First-principles data

Calculations on a Wulff-shaped particle of zinc blende (F-43m) ZnO (in H2O at Δμ = -1.0 eV (reference: free H2O molecule at 0 K), bulk-plus-surface energy model only) with LDA on r2SCAN+rVV10 geometries (remark: the same calculation in r2SCAN+rVV10 missed its lab check; rough under about 2 nm) yield an equivalent sphere diameter below which it is more stable than the wurtzite (P63mc) phase (at that phase's density) of 1.1 nm.